Calculated properties

- non-crystalline InGaZnO4 formed by cooling at 3 kelvin per picosecond, O atom (bonded to 3 In; 3.25 Å from the defect) at interstitial H (charge +1; as a hydroxyl; nearest metals Zn at 2.4 Å, Zn at 2.4 Å, In at 2.6 Å, Zn at 2.7 Å and In at 2.9 Å): LAK on r2SCAN geometries (remark: such values missed their lab check; a learned potential made the glass) oxygen-17 quadrupolar coupling C_Q 4.32 MHz